Simulation summary

crystal	symmetry	theory	result
Tl2PtU3O12	No. 166	r2SCAN	average Bader volume of Tl 36.8 Å³; average Bader volume of Pt 12.2 Å³; average Bader volume of U 14.4 Å³; average Bader volume of O 15.8 Å³
Rb3SbSe4	No. 62	r2SCAN+rVV10	average Bader volume of Rb 29.8 Å³; average Bader volume of Sb 22.3 Å³; average Bader volume of Se 43.1 Å³
CaCoGe3	No. 107	r2SCAN	average Bader volume of Ca 13.4 Å³; average Bader volume of Co 15.0 Å³; average Bader volume of Ge 20.2 Å³
LaCoNiAs2	No. 129	r2SCAN	average Bader volume of La 20.2 Å³; average Bader volume of Co 13.3 Å³; average Bader volume of Ni 13.1 Å³; average Bader volume of As 19.1 Å³
Rb2AgHgBr5	No. 36	r2SCAN+rVV10	average Bader volume of Rb 27.2 Å³; average Bader volume of Ag 22.5 Å³; average Bader volume of Hg 23.9 Å³; average Bader volume of Br 37.1 Å³
BaRhBiSb	P4/nmm	r2SCAN+rVV10	average Bader volume of Ba 28.3 Å³; average Bader volume of Rh 21.3 Å³; average Bader volume of Bi 39.4 Å³; average Bader volume of Sb 30.0 Å³
Ba2Ni2Ga3	No. 12	r2SCAN	average Bader volume of Ba 27.5 Å³; average Bader volume of Ni 17.6 Å³; average Bader volume of Ga 20.7 Å³
V6CrRu	Pm-3	r2SCAN	average Bader volume of V 11.6 Å³; average Bader volume of Cr 15.5 Å³; average Bader volume of Ru 20.7 Å³